Task: estimate the r2SCAN+rVV10 result for the reaction O-H* + InMe3 → O-InMe2* + CH4 (first ligand exchange) on α-cristobalite SiO2(101) with 2.4 OSiMe3 and 2.4 OH per nm² (1.63 nm² cell).
Answer: computed E<sub>LUMO</sub> − E<sub>HOMO</sub> of the thin slab before the step (surface states counted) 5.92 eV, computed thin-slab band gap including surface states at the transition state 5.15 eV and computed E<sub>gap</sub> (thin slab, incl. surface states, after reaction, any gas product removed) 5.19 eV

Task: estimate the HSE06-D3(BJ)//r2SCAN+rVV10 result for the etch step (*Ge)SiH2(OH) + HCl(g) → *GeH + SiH2Cl(OH)(g) (HCl breaking the last Si-Ge back bond) on H-terminated Ge(111) (one H per surface Ge atom) (1.25 nm² slab model) (remark: its k-points omit Γ, so the gap may be too wide).
Answer: computed thin-slab energy gap before the reaction step, taking surface states into account 1.82 eV, position of the slab's highest filled level prior to reaction, with the vacuum level set to zero -5.03 eV, lowest unoccupied level of the slab relative to the vacuum level before reaction -3.21 eV, computed band gap of the thin slab at the transition state, including surface states 1.82 eV, computed gap between the highest occupied and lowest unoccupied levels of the thin slab, surface states included, after the step and loss of any gaseous product 1.82 eV and highest occupied energy level of the slab relative to vacuum after the reaction step and removal of any gaseous product -4.88 eV

Task: estimate the HSE06-D3(BJ)//r2SCAN+rVV10 result for the etch step (*Si)SiH3 + *Si-H → *Si-*Si + SiH4(g) (SiH4 leaving, with a neighbour's H; once the site has reacted with 2 H2) on H-terminated Si(110) (one H per surface Si atom) (1.25 nm² slab model) (remark: its k-points omit Γ, so the gap may be too wide; may include the relief of strain in an etched pit).
Answer: computed gap between the highest occupied and lowest unoccupied levels of the thin slab, surface states included, after the step and loss of any gaseous product 2.29 eV, highest occupied energy level of the slab relative to vacuum after the reaction step and removal of any gaseous product -5.55 eV and vacuum-aligned lowest unoccupied level of the product slab, free of gaseous products -3.26 eV